ZrBr4 (#13), under biaxial strain of +1.5% in the (001) plane
functional: rev-vdW-DF2
energy difference ΔE with respect to the unstrained lattice: 0.733 meV/atom
average in-plane normal stress (+ tensile, − compressive): 0.284 GPa

CuPt-ordered Ga2PAs (#160), uniaxial strain ∥ [0001]: +3%
functional: DFT-PBE
energy difference ΔE with respect to the unstrained lattice: 7.843 meV/atom
uniaxial tensile stress (negative in compression): 3.866 GPa

gray As (#166), uniaxial strain ∥ [1-100]: -2.4%
functional: DFT (LDA)
energy difference ΔE with respect to the unstrained lattice: 4.144 meV/atom
uniaxial tensile stress (negative in compression): -2.777 GPa

In3Na5O4 (#25), uniaxial strain ∥ [010]: +0.5%
functional: revPBE
energy difference ΔE with respect to the unstrained lattice: 0.051 meV/atom
uniaxial tensile stress (negative in compression): 0.164 GPa

HfSSe (P3m1), -1% uniaxial strain along [11-20]
functional: PET-OMAD-S+D3(BJ) (machine-learned potential)
energy difference ΔE with respect to the unstrained lattice: 0.843 meV/atom
uniaxial tensile stress (negative in compression): -1.207 GPa

Ba2ZrTiO6 (Fm-3m), +1.5% biaxial strain in the (001) plane
functional: DFT-PBEsol
energy difference ΔE with respect to the unstrained lattice: 6.147 meV/atom
average in-plane normal stress (+ tensile, − compressive): 4.964 GPa

cubic perovskite SrTiO3, under biaxial strain of +4.5% in the (001) plane
functional: r²SCAN+D3(BJ)
energy difference ΔE with respect to the unstrained lattice: 52.90 meV/atom
average in-plane normal stress (+ tensile, − compressive): 14.57 GPa

Ti2TaNi2PdGe3 (#38), under biaxial strain of +0.75% in the (001) plane
functional: SevenNet-l3i5 (machine-learned potential)
energy difference ΔE with respect to the unstrained lattice: 1.225 meV/atom
average in-plane normal stress (+ tensile, − compressive): 1.765 GPa

AgCuHgI4 (#16), under biaxial strain of +2.4% in the (100) plane
functional: PBE+D3
energy difference ΔE with respect to the unstrained lattice: 1.744 meV/atom
average in-plane normal stress (+ tensile, − compressive): 0.321 GPa

tetradymite-type Sb2SeTe2 (R-3m), +3.6% uniaxial strain along [0001]
functional: r²SCAN+D3(BJ)
energy difference ΔE with respect to the unstrained lattice: 2.842 meV/atom
uniaxial tensile stress (negative in compression): 0.836 GPa

ScInGa2O6 (#156), under biaxial strain of +1% in the (0001) plane
functional: DFT-PBEsol
energy difference ΔE with respect to the unstrained lattice: 2.576 meV/atom
average in-plane normal stress (+ tensile, − compressive): 3.571 GPa

SiGe (#160), under biaxial strain of -0.5% in the (11-20) plane
functional: Tersoff (force field)
energy difference ΔE with respect to the unstrained lattice: 0.636 meV/atom
average in-plane normal stress (+ tensile, − compressive): -0.964 GPa

Y2ScInN4 (I4/mmm), +2% biaxial strain in the (110) plane, other dimensions held
functional: DFT-PBE
energy difference ΔE with respect to the unstrained lattice: 12.83 meV/atom
average in-plane normal stress (+ tensile, − compressive): 7.214 GPa

PtPdSi2 (#31), +2% biaxial strain parallel to (010), zero out-of-plane strain
functional: PET-OMAD-S (machine-learned potential)
energy difference ΔE with respect to the unstrained lattice: 13.28 meV/atom
average in-plane normal stress (+ tensile, − compressive): 6.849 GPa

HfZr3O8 (#115), under biaxial strain of -1.5% in the (001) plane
functional: SevenNet-0 (machine-learned potential)
energy difference ΔE with respect to the unstrained lattice: 8.341 meV/atom
average in-plane normal stress (+ tensile, − compressive): -7.730 GPa

LaAgOS (#156), under biaxial strain of -1.6% in the (0001) plane
functional: PET-OMat-S (machine-learned potential)
energy difference ΔE with respect to the unstrained lattice: 6.992 meV/atom
average in-plane normal stress (+ tensile, − compressive): -3.305 GPa

MnCoNiAl (#99), under +1.5% shear between [110] and [001]
functional: SevenNet-l3i5 (machine-learned potential)
energy difference ΔE with respect to the unstrained lattice: 0.729 meV/atom
shear stress: 1.333 GPa

InGa2AlSe6 (#146), under biaxial strain of +0.8% in the (0001) plane
functional: DFT-PBEsol
energy difference ΔE with respect to the unstrained lattice: 1.207 meV/atom
average in-plane normal stress (+ tensile, − compressive): 1.150 GPa

ZnSe, -2.25% biaxial strain parallel to (110), zero out-of-plane strain
functional: Stillinger-Weber (force field)
energy difference ΔE with respect to the unstrained lattice: 10.75 meV/atom
average in-plane normal stress (+ tensile, − compressive): -3.602 GPa

Ge2Si (#119), under biaxial strain of +1% in the (110) plane
functional: DFT (LDA)
energy difference ΔE with respect to the unstrained lattice: 1.926 meV/atom
average in-plane normal stress (+ tensile, − compressive): 1.417 GPa

LiFe6Ge3Si (#160), -3.6% axial strain along [0001] at fixed cross-section
functional: MACE-MPA-0 (machine-learned potential)
energy difference ΔE with respect to the unstrained lattice: 11.63 meV/atom
uniaxial tensile stress (negative in compression): -8.786 GPa

CdHgZnTe3 (#156), +1.6% axial strain along [11-20] at fixed cross-section
functional: DFT-PBE
energy difference ΔE with respect to the unstrained lattice: 1.327 meV/atom
uniaxial tensile stress (negative in compression): 0.890 GPa

BaCa3O4 (#12), under biaxial strain of -1.5% in the (010) plane
functional: DFT-PBEsol
energy difference ΔE with respect to the unstrained lattice: 4.271 meV/atom
average in-plane normal stress (+ tensile, − compressive): -2.924 GPa

SnS2, free-standing 2D crystal, +4% uniaxial strain along the shortest lattice vector, other dimensions fixed
functional: DFT-PBE
energy difference ΔE with respect to the unstrained lattice: 12.29 meV/atom
in-plane uniaxial stress (+ tensile, − compressive): 2.346 N/m

antifluorite Mg2Sn (Fm-3m), +4.5% shear strain between [001] and [110]
functional: PET-OMAD-S (machine-learned potential)
energy difference ΔE with respect to the unstrained lattice: 4.025 meV/atom
shear stress: 1.123 GPa

Al2PSb (R3m), +2% biaxial strain in the (0001) plane, other dimensions held
functional: PET-OMat-S (machine-learned potential)
energy difference ΔE with respect to the unstrained lattice: 8.687 meV/atom
average in-plane normal stress (+ tensile, − compressive): 2.674 GPa

GaScAl2O6 (R3), +2% biaxial strain in the (0001) plane, other dimensions held
functional: PET-MAD-S 1.6 (machine-learned potential)
energy difference ΔE with respect to the unstrained lattice: 13.15 meV/atom
average in-plane normal stress (+ tensile, − compressive): 10.65 GPa

GeSiO4 (#65), uniaxial strain ∥ [001]: +2.4%
functional: PET-OMAD-S+D3(BJ) (machine-learned potential)
energy difference ΔE with respect to the unstrained lattice: 7.237 meV/atom
uniaxial tensile stress (negative in compression): 11.23 GPa

M'-YTaO4 (P2/c), -1.6% biaxial strain in the (001) plane
functional: PET-MAD-S 1.6+D3(BJ) (machine-learned potential)
energy difference ΔE with respect to the unstrained lattice: 5.804 meV/atom
average in-plane normal stress (+ tensile, − compressive): -4.953 GPa

wurtzite LiF, under biaxial strain of -2% in the (0001) plane
functional: PET-OMAD-S (machine-learned potential)
energy difference ΔE with respect to the unstrained lattice: 2.498 meV/atom
average in-plane normal stress (+ tensile, − compressive): -2.151 GPa

Cd4SSe2Te (#156), +1.5% biaxial strain parallel to (0001), zero out-of-plane strain
functional: DFT-PBE
energy difference ΔE with respect to the unstrained lattice: 3.682 meV/atom
average in-plane normal stress (+ tensile, − compressive): 1.400 GPa

CdMn3Se4 (#156), +2.4% biaxial strain parallel to (0001), zero out-of-plane strain
functional: MACE-MPA-0 (machine-learned potential)
energy difference ΔE with respect to the unstrained lattice: 9.865 meV/atom
average in-plane normal stress (+ tensile, − compressive): 2.310 GPa